Computed values

Compound & Space group & System & Functional & Remark & Solute–vacancy binding enthalpy at 0 K (positive when the pair is bound) [eV] \\
\hline
tungsten carbide & P$\bar{6}$m2 & vacancy-mediated migration of antimony, substitutional on the W site, paired with V_W & optB86b-vdW on r2SCAN geometries & not checked against measurements & 0.75 \\
ScAl & Pm$\bar{3}$m & vacancy-mediated migration of osmium, starting from an Os_Sc–V_Sc pair, whose minimum-energy arrangement puts Os on the Al sublattice & PBEsol on r2SCAN geometries & not checked against measurements; the host rearranges differently round the pair and the lone vacancy & 0.69 \\
tantalum nitride & P$\bar{6}$2m & vacancy-mediated migration of molybdenum, substitutional on the Ta site, paired with V_Ta & r²SCAN & not checked against measurements; may not be converged with the cell's size & 0.41 \\
Ti$_2$AlC & P6$_3$/mmc & vacancy-mediated migration of platinum, substitutional on the Al site, paired with V_Al & r²SCAN & not checked against measurements & 0.25 \\
niobium trialuminide & I4/mmm & vacancy-mediated migration of tin, substitutional on the Al site, paired with V_Al & RPBE on r2SCAN geometries & not checked against measurements & 0.41 \\
dititanium nitride & P4$_2$/mnm & vacancy-mediated migration of antimony, substitutional on the Ti site, paired with V_Ti & RPBE on r2SCAN geometries & not checked against measurements; may not be converged with the cell's size; the host rearranges differently round the pair and the lone vacancy & 2.19 \\
zirconium disilicide & Cmcm & vacancy-mediated migration of iron, substitutional on the Zr site, bound to V_Zr, lattice parameters c < a < b & r²SCAN & not checked against measurements; may not be converged with the cell's size & 0.36 \\
iridium oxide & P4$_2$/mnm & vacancy-mediated migration of calcium, substitutional on the Ir site, paired with V_Ir & PBEsol on r2SCAN geometries & not checked against measurements; a structure wasn't relaxed in its final electronic state & 0.06 \\